Calculations on orthorhombic Zn2IrTa [Pmmn, no. 59] with DFT (r2SCAN) yield an interband ε2 at 3 eV of 15 and an interband ε2 at 5 eV of 14.